Computed values

## gas-phase dissociative electron attachment e⁻ + Ti(SiH3)(NMe2)3 → Ti(NMe2)3 + SiH3⁻
ωB97M-V//ωB97X-D3(BJ) results
remark: not checked against measurements
E_th (thermochemical, 0 K): 0.95 eV

## non-crystalline Hf2Si2O5N2, one triplet O2 molecule, static structure, most stable location in one simulation box, center-to-nearest-atom distance in undisturbed glass: 2.44 Å, shortest O···O contact: 2.64 Å
r2SCAN+rVV10 results
remark: a learned potential made the glass; the search can miss sites where the gas takes an electron or reacts
largest harmonic wavenumber of the guest species with the host immobilized: 1630 cm^-1
harmonic wavenumber ν̃ of the 2nd highest guest mode in a rigid glass matrix: 230 cm^-1
3rd highest harmonic eigenfrequency of the guest with the glass immobilised: 210 cm^-1
harmonic vibrational frequency of the guest's 4th highest mode with the glass atoms frozen: 110 cm^-1
harmonic vibrational frequency of the guest's 5th highest mode with the glass atoms frozen: 90 cm^-1
harmonic vibrational frequency of the guest's 6th highest mode with the glass atoms frozen: 60 cm^-1

## monoclinic hafnium oxide, Sc on the Hf site complexed with Y on the Hf site, charge -1, spin 1/2, about C1 symmetry, nucleus: O with 1 Sc at 2.15 Å and 2 Hf at 2.17 to 2.22 Å, with the most spin
HSE06 results
remark: this charge is never the stable one
integrated p spin density inside the atomic PAW sphere: 0.649 electrons

## the gas-phase ligand exchange MoH(O)2Cl + AlH3 → MoH2(O)2 + AlH2Cl
PW6B95-D3(BJ)//ωB97X-D3(BJ) results
remark: not checked against measurements; one step's saddle wasn't found in DFT
singlet TS enthalpy at 298 K with respect to the isolated reactants (step 1 of 2): -94.1 kJ mol⁻¹

## hydroxylated α-cristobalite SiO2(101) (4.9 OH/nm², single silanols), etch step (*CH2)2(*O)SiF + H2O(g) → (*CH2)2SiF(OH) + *OH (H2O breaking the Si-O back bond; CH2 in place of two of the site's O neighbours), periodic slab with a lateral area of 1.63 nm²
RPBE//r2SCAN+rVV10 results
remark: r2SCAN+rVV10 missed its lab check on barriers
activation energy E_a with respect to the adsorbed reactant state: 1.96 eV
ΔE‡ measured from the separated reactants: 1.62 eV
activation energy of the reverse reaction: 0.91 eV

## reaction H2* → 2 H* on Ru(0001) precovered with 1.3 cymene per nm², 1.59 nm² cell, cymene: p-cymene
harmonic transition-state theory on r2SCAN+rVV10//rev-vdW-DF2 results
remark: the same calculation in rev-vdW-DF2 missed its lab check on clean surfaces' barriers; any barrier to entering the layer is left out
log₁₀ of the reaction probability per gas-surface collision at 300 °C, without blocking by the layer: 0.0

## reaction Mo(N(CH3)2)4* → Mo(CH3NCH2)(N(CH3)2)3* + H* on Mo(321) precovered with 10.8 H per nm², simulation cell of 1.67 nm² in the surface plane
rev-vdW-DF2 results
remark: this method missed its lab check on clean surfaces' barriers; the barrier may be too low, as DFT didn't follow the whole path
forward barrier E_a,fwd, referenced to the adsorbed reactant: 0.43 eV
energy of the activated complex relative to the reactant in the gas phase: -2.48 eV
ΔΔE_TS (covered − clean, each vs. gas phase): 1.35 eV

## β-gallium oxide, Na on the Ga site, Ga site with 6 O ligands, mean bond length 2.00 Å, net spin moment 1 μB when the charge is -1 and 0 μB when it is -2
HSE06 results
ΔQ (-1/-2): 2.69 amu^½ Å
largest atomic displacement between the -1 and -2 charge states: 0.20 Å